Simulation summary

| Crystal | Case | Functional | Remark | Result |
|---|---|---|---|---|
| reaction SiH3SiHSiH3* → SiH3SiH* + SiH3* on Si/Ti-terminated C54-TiSi2(131) (axes a < b < c) | - | harmonic transition-state theory on rev-vdW-DF2 | this method missed its lab check on barriers; an adsorbate has partly split; the saddle has no imaginary mode on a rigid slab; the barrier may be too low, as DFT didn't follow the whole path | lg(k_rev/s⁻¹) at 300 °C, site-normalised, unit coverages 4.7 |
| breakdown of AlH(CH₃)₂Cl already adsorbed on Al/Rh-terminated RhAl(110) into AlH(CH₃)Cl* and CH₃* | - | harmonic transition-state theory on rev-vdW-DF2 | this method missed its lab check on barriers; only an estimate, as no saddle converged | lg(k_rev/s⁻¹) at 300 °C, site-normalised, unit coverages 11.0 |
| reaction HI* → H* + I* on Sc/Si-terminated ScSi(010) (axes c < a < b) | - | harmonic transition-state theory on rev-vdW-DF2 | this method missed its lab check on barriers; the program warned about an electronic state; the saddle is mainly another motion than the bond's breaking | lg(k_rev/s⁻¹) at 300 °C, site-normalised, unit coverages -8.6 |
| surface reaction SiCl₃CH₃_ads → CH₃_ads + SiCl₃_ads over Mo(110) | - | harmonic transition-state theory on RPBE//rev-vdW-DF2 | the path may rise further; only an estimate, as no saddle converged; further bonds break past the saddle | lg(k_rev/s⁻¹) at 300 °C, site-normalised, unit coverages -0.8; log10 of the fraction of gas-phase collisions with the surface that lead to reaction at 300 °C -9.6 |
| reaction TiF₄* + H* → TiF₃* + HF* on Al-terminated γ-TiAl(110) | - | harmonic transition-state theory on RPBE//rev-vdW-DF2 | may include the slab's own magnetism | lg(k_rev/s⁻¹) at 300 °C, site-normalised, unit coverages 9.6 |
| the reaction Ti(CH3)2(Cp)* → Ti(CH3)2* + (Cp)* on Al-terminated Al3Ti(110) | - | harmonic transition-state theory on r2SCAN+rVV10//rev-vdW-DF2 | the same calculation in rev-vdW-DF2 missed its lab check on barriers; only an estimate, as no saddle converged | lg(k_rev/s⁻¹) at 300 °C, site-normalised, unit coverages 6.1 |
| the reaction SiI* + H* → HI* + Si* on Si-terminated NbSi2(10-12) | - | harmonic transition-state theory on r2SCAN+rVV10//rev-vdW-DF2 | the same calculation in rev-vdW-DF2 missed its lab check on barriers; the saddle is mainly another motion than the bond's breaking | lg(k_rev/s⁻¹) at 300 °C, site-normalised, unit coverages 8.6 |
| reaction of adsorbed hfac with adsorbed N₂H₄ to give adsorbed Hhfac and adsorbed NH₂NH on Ru(0001) | Hhfac: hexafluoroacetylacetone (enol), hfac: hexafluoroacetylacetonate | harmonic transition-state theory on rev-vdW-DF2 | this method missed its lab check on barriers | lg(k_rev/s⁻¹) at 300 °C, site-normalised, unit coverages 8.5 |